{"formula": "Sr2IrZn", "sg": "Amm2, #38", "xc": "DFT (LDA)", "remark": "doubtful: it includes the strain energy of another functional's geometry", "ΔEf [eV atom⁻¹]": -0.22}
{"formula": "SrMgCu2Ag2", "sg": "P-3m1", "xc": "DFT-PBEsol", "ΔEf [eV atom⁻¹]": -0.08}
{"formula": "Hf2TaIrO8", "sg": "Cmm2", "xc": "DFT-r2SCAN", "ΔEf [eV atom⁻¹]": -2.96}
{"formula": "Hg4ZnS4Te", "sg": "Imm2, #44", "xc": "DFT-HSE06", "ΔEf [eV atom⁻¹]": -0.36}